According to GGA-PBEsol, BaPt2CuGa4 [R-3m] has a bulk modulus B_0 of 81 GPa.

According to Stillinger-Weber (force field), ordered ZnSe₀.₄Te₀.₆ [Imm2] has a bulk modulus B_0 of 69 GPa.

At the MACE-MPA-0 (machine-learned potential) level, Cd₄Ni₁₆Lu₃Y [P4̄3m] shows a bulk modulus B_0 of 130 GPa.

According to MACE-MPA-0 (machine-learned potential), Cu₈AuNi₂ [C2/m] has a bulk modulus B_0 of 144 GPa.

According to MACE-MPA-0 (machine-learned potential), Cu₃NiPt [Imm2] has a bulk modulus B_0 of 162 GPa.

At the r²SCAN level, Ru₃CuNi₂Pt₂ [I4mm] shows a bulk modulus B_0 of 261 GPa.

According to GGA-PBEsol, SrAs2Se3S [P1] has a bulk modulus B_0 of 22 GPa.

At the Stillinger-Weber (force field) level, ordered Cd₀.₇₅Zn₀.₂₅S₀.₂₅Te₀.₇₅ [R3m] shows a bulk modulus B_0 of 49 GPa.